Within r²SCAN, Sc2Rh4Pd2B [No. 139] is found to have a Sc 3d partial density of states at the Fermi level per eV per Sc atom of 0.22, a Rh 4d partial density of states at the Fermi level per eV per Rh atom of 1.03, a Pd 4d partial density of states at the Fermi level per eV per Pd atom of 0.55 and a B 2p partial density of states at the Fermi level per eV per B atom of 0.15.

Within r²SCAN, Ba2Mg3Pt2 [No. 12] is found to have an intensity reflection coefficient at 450 nm of 44 %, an intensity reflection coefficient at 550 nm of 54 %, an intensity reflection coefficient at 633 nm of 57 % and an intensity reflection coefficient at 650 nm of 58 %.

LaMgPd4Al2 [No. 166] was studied in r²SCAN, where its DOS at EF equals 0.44 per eV per atom.

Within r²SCAN, K4IO5 [I4] is found to have a density of states effective mass for electrons of 4.0 m_e, an effective DOS Nc (T = 300 K) of 2e+20 cm^-3, a separation between the lowest conduction band and the next one of the same spin of 3.13 eV, a hole effective mass mh* of 29 m_e, a density of states effective mass of holes of 21 m_e and a 300 K effective density of valence-band states NV of 2.3e+21 cm^-3.

Sr2PdZn2P3 [No. 194] was studied in r²SCAN, where its magnitude of the Zn quadrupole coupling constant equals 2.07 MHz and its highest NQR transition frequency for Zn equals 0.622 MHz.

Within r²SCAN, Ti2W2Rh [No. 139] is found to have a Ti 3d partial density of states at the Fermi level per eV per Ti atom of 0.34, a W 5d partial density of states at the Fermi level per eV per W atom of 0.21 and a Rh 4d partial density of states at the Fermi level per eV per Rh atom of 0.36.

The 99Ru Mössbauer parameters of ZrVRu2 [No. 225] was studied in r²SCAN, where its Ru Mössbauer isomer shift with respect to ruthenium metal equals -0.04 mm/s, its Ru quadrupole coupling constant equals -0.17 mm/s, its principal EFG component Vzz at the Ru site equals -2.22 ×10²¹ V/m² and its ηQ(Ru) equals 0.14.

Within r²SCAN, TiFeCo2Ir2Al2 [P-4m2] is found to have a DOS at EF with SOC of 0.20 per eV per atom and an atomization energy per atom with SOC of 5.53 eV/atom.

Within HSE, Hg2GeS4 [I-42m] is found to have a calculated smallest direct gap of 2.08 eV, a calculated band gap with SOC of 2.06 eV and a calculated direct gap Eg,dir with spin-orbit coupling included of 2.06 eV.

RbOsTeO6 [No. 149] was studied in r²SCAN, where its electron band mass equals 1.80 m_e.

Pb5S2I6 [No. 12] was studied in r2SCAN+rVV10, where its energy offset between the first and second valence bands equals 0.06 eV.

Within r²SCAN, Ca4AgCd3 [No. 166] is found to have a ρλ product along the least favorable axis of 14.6 ×10⁻¹⁶ Ω m².

Zr3CNS [No. 164] was studied in r²SCAN, where its ρλ product along the least favorable axis equals 27.8 ×10⁻¹⁶ Ω m².

ZrPt6Cd [No. 123] was studied in r²SCAN, where its bare Drude plasma energy equals 4.56 eV, its minimum Drude plasma frequency over polarization directions equals 4.14 eV, its lowest plasmon energy ħω_pl equals 23.07 eV, its fraction of incident sunlight absorbed by an opaque specimen equals 39 %, its light transmittance τv of a 10 nm layer equals 11 % and its bandwidth of hyperbolic dispersion equals 0.00 eV.

thallium indium disulfide-III was studied in r²SCAN, where its Tl 6s PDOS per atom integrated over occupied states equals 1.8, its centre of gravity of the occupied Tl 6s states with respect to the top of the valence band equals -4.71 eV, its Tl 6p PDOS per atom integrated over occupied states equals 0.9, its In 5s PDOS per atom integrated over occupied states equals 0.9, its centre of gravity of the occupied In 5s states with respect to the top of the valence band equals -6.10 eV and its In 5p PDOS per atom integrated over occupied states equals 1.5.

Within r²SCAN, Ca5YS6 [No. 12] is found to have an average atomic basin volume of calcium from Bader analysis of 13.3 Å3, an average atomic basin volume of yttrium from Bader analysis of 15.1 Å3 and an average atomic basin volume of sulfur from Bader analysis of 31.6 Å3.

Within r²SCAN, InGaF4 [No. 63] is found to have an electron band mass of 0.56 m_e.

Within HSE, half-Heusler LuNiBi is found to have a calculated band-gap energy of 0.21 eV.

Within r²SCAN, Ca2Rh3Bi [No. 166] is found to have a volume per atom of 19.8 Å³ per atom.

Ba4Pt3Ge [No. 25] was studied in r²SCAN, where its imaginary part of the dielectric constant due to interband transitions at 3 eV equals 12 and its imaginary part of the dielectric constant due to interband transitions at 5 eV equals 5.5.

Within r²SCAN, NaPaOSe2 [No. 63] is found to have a principal EFG component Vzz at the O site of 1.16 ×10²¹ V/m², a ηQ(O) of 0.31, a magnitude of the O quadrupole coupling constant of 0.719 MHz, a highest NQR transition frequency for O of 0.212 MHz, a principal EFG component Vzz at the Se site of 3.80 ×10²¹ V/m² and a ηQ(Se) of 0.09.

Within r²SCAN, Y3AgAu2In3 [No. 189] is found to have a volume per atom of 22.9 Å³ per atom.

Within r2SCAN+rVV10, Na2PuSbSe4 [No. 10] is found to have a magnetization M of 0.62 Bohr magnetons per atom.

Within r2SCAN shifted to the HSE06 gap, Na2GeO3 (sodium germanate) [No. 36] is found to have a direct-transition absorption onset at α = 1 × 10⁴ cm⁻¹ of 5.18 eV, a calculated blueshift of the absorption onset from the bandgap of 0.26 eV, a direct-transition absorption onset at α = 10 × 10⁴ cm⁻¹ of 5.91 eV, a direct optical absorption coefficient α at λ = 589 nm of 0.00 per μm and a theoretical maximum power conversion efficiency of a 0.5 μm thick solar cell from direct absorption of 0.0 %.

Within HSE, LiTl2ScF6 [No. 225] is found to have a calculated smallest direct gap of 5.52 eV, a calculated band gap with SOC of 5.29 eV and a calculated direct gap Eg,dir with spin-orbit coupling included of 5.29 eV.

Within r2SCAN+rVV10, PbGdAuTe3 [No. 63] is found to have a magnetization M of 0.00 Bohr magnetons per atom.

chalcopyrite AgGaS2 [I-42d] was studied in r²SCAN, where its electron eff. mass (ab plane) equals 0.20 m_e and its electron effective mass along [001] equals 0.18 m_e.

C11H11CuN3O8 [No. 2] was studied in r2SCAN+rVV10 shifted to the HSE06 gap, where its refractive index at 589 nm for light polarized at 30° to a equals 1.55, its index of refraction at 589 nm for light polarized 13° from the c-axis equals 1.86 and its refractive index at 589 nm in a direction 24° from the b axis equals 1.99.

Within r²SCAN, URuH6 [R-3m] is found to have an electron band mass of 3.80 m_e.

CsAg2NbBr8 [No. 2] was studied in HSE, where its calculated smallest direct gap equals 0.77 eV, its calculated band gap with SOC equals 0.76 eV and its calculated direct gap Eg,dir with spin-orbit coupling included equals 0.76 eV.

Within r²SCAN, Sc6Mg5Bi [No. 65] is found to have a C11 of 115 GPa, a C12 of -3.4 GPa, a C13 of 50.2 GPa, a C22 of 113 GPa, a C23 of 48.8 GPa and a C33 of 70.3 GPa.

Ac4Al3VO12 [No. 229] was studied in r2SCAN+U, where its Al–O nearest-neighbor distance equals 1.89 Å, its V–O nearest-neighbor distance equals 2.00 Å and its Ac–O nearest-neighbor distance equals 2.75 Å.